First-principles data

* Ga2Ru3Sr [P6/mmm]: HSE06 (remark: doubtful) formation enthalpy -0.20 eV per atom